{"formula": "GaBP₂", "sg": "P-4m2", "xc": "PBE", "remark": "doubtful: it includes the strain energy of another functional's geometry", "alloy formation enthalpy from the F-43m parent compounds BP and GaP [meV atom⁻¹]": 230.1}